Simulation summary

According to r²SCAN, CaSn2F6 (C2/c, monoclinic) has a r2SCAN gap without the coupling of 3.94 eV. According to r2SCAN+rVV10, TlCuPaTe4 (P2_1/m, monoclinic) has a volume of 29.7 Å³ per atom. At the r²SCAN level, Sr8InGa2 (C2/m) (remark: metallic, and in good metals electrons carry most of the heat) shows a bulk over shear modulus of 1.59, a longitudinal sound speed of 3.13 km/s, a transverse sound speed of 1.83 km/s, a mean sound speed of 2.03 km/s, a Debye temperature of 178 K and a minimum lattice thermal conductivity of 0.33 W/(m K). At the r2SCAN+rVV10 shifted to the HSE06 gap level, Sr6BiSb2As (P2_1/c, monoclinic) shows a computed onset above band gap of 0.19 eV, an onset of direct absorption at 10 per μm of 1.92 eV, a direct absorption at 589 nm of 16 per μm and an efficiency of an ideal solar cell 0.5 μm thick by direct absorption of 27.7 %. According to r2SCAN+U, Co2OF3 (C2/m) has a volume of 11.0 Å³ per atom. At the r²SCAN level, Zr2FePdSb2 (I-42d) shows a computed least direct gap with spin-orbit coupling of 1.14 eV. At the r²SCAN level, LiPaCS (R-3m, rhombohedral) shows an energy above hull of 4 meV/atom, a cohesive energy of 5.85 eV/atom, a density of 6.95 g/cm³ and a formation energy with spin-orbit coupling of -1.238 eV/atom. At the r2SCAN shifted to the HSE06 gap level, Li5Pt2H9 (I4/mcm, tetragonal) shows a computed onset above band gap of 2.51 eV, an onset of direct absorption at 10 per μm of 3.55 eV, a direct absorption at 589 nm of 0.036 per μm and an efficiency of an ideal solar cell 0.5 μm thick by direct absorption of 0.7 %. According to r²SCAN, Y8P3NSe3 (R-3m, rhombohedral) has a field gradient Vzz (P) of -0.84 ×10²¹ V/m², a field gradient's asymmetry (P) of 0.52, a field gradient Vzz (N) of 0.22 ×10²¹ V/m², a field gradient's asymmetry (N) of 0.00, a quadrupole coupling size (N) of 0.108 MHz and a highest NQR line (N) of 0.081 MHz. At the r²SCAN level, TiMo2Al (F-43m, cubic) shows a bulk modulus of 193 GPa. According to HSE, LiIr (P-6m2, hexagonal) has a computed band gap of 0.00 eV. According to r²SCAN, Ag6Mo10O33 (P-1, triclinic) has a gap slope with pressure of -66.9 meV/GPa, a computed gap slope with log volume of 3.92 eV, a computed least direct gap slope with log volume of 3.15 eV and a hydrostatic bulk modulus of 58.6 GPa. At the r2SCAN+U level, Ac4Co3FeO12 (P-1, triclinic) shows an electron mass (along c) of 0.42 m_e, an electron mass (along a) of 1.8 m_e and an electron mass (along b) of 2.1 m_e. According to r2SCAN+rVV10, BiSbO3 (Pnnm, orthorhombic) has a bulk over shear modulus of 2.19, a longitudinal sound speed of 2.85 km/s, a transverse sound speed of 1.52 km/s, a mean sound speed of 1.70 km/s, a Debye temperature of 195 K and a minimum lattice thermal conductivity of 0.49 W/(m K). According to r2SCAN+U, FeP4O12 (C2/c, monoclinic) has a mean electron effective mass of 1.00 electron masses. At the r²SCAN level, Sr3In3Al2 (C2/m, monoclinic) shows a width of hyperbolic range of 0.00 eV and a mean interband ε2 from 800 to 2500 nm of 34. According to r²SCAN, Ba2Ir3InSn4 (P-4m2, tetragonal) has an interband ε2 (0.5 eV) of 59, an interband ε2 (0.75 eV) of 38, an interband ε2 (1 eV) of 28, an interband ε2 (1.25 eV) of 24, an interband ε2 (1.5 eV) of 21 and an interband ε2 (2 eV) of 15. At the r²SCAN level, La8Ga2Sb (C2/m, monoclinic) shows an electrons per atom (filled shells, La 5d) of 2.3, a band centre from the Fermi level (filled shells, La 5d) of -1.30 eV, an electrons per atom (filled shells, La 4f) of 0.1, a band centre from the Fermi level (filled shells, La 4f) of -0.88 eV, an electrons per atom (filled shells, Ga 4s) of 1.2 and a band centre from the Fermi level (filled shells, Ga 4s) of -5.90 eV. At the r²SCAN level, NaInMo2O8 (P-1) shows a mean Bader basin volume (Na) of 9.1 Å³, a mean Bader basin volume (In) of 11.5 Å³, a mean Bader basin volume (Mo) of 11.2 Å³ and a mean Bader basin volume (O) of 18.0 Å³. According to r²SCAN, Co2AuTe4 (Fd-3m, cubic) has a plasma frequency of 3.10 eV, a rms Fermi velocity of 5.30 ×10⁵ m/s and a resistivity times mean free path of 27.7 ×10⁻¹⁶ Ω m². According to r²SCAN, Y2ScS3 (P-3m1, trigonal) has a resistivity times mean free path along worst axis of 11.0 ×10⁻¹⁶ Ω m². At the r²SCAN level, Ca2NiGe3 (Pmm2) shows a bulk modulus of 65 GPa. At the r²SCAN level, Zr3ZnAl (Cmcm, orthorhombic) shows an elastic constant (C44) of 85.1 GPa, an elastic constant (C55) of 17.7 GPa and an elastic constant (C66) of 87.1 GPa. At the r2SCAN+rVV10 level, Na3CeAc2S6 (C2/m, monoclinic) shows a sizes of spin moments (with spin-orbit coupling, Ce) of 0.98 μB and a net spin moment (with spin-orbit coupling) of 0.99 μB per formula unit.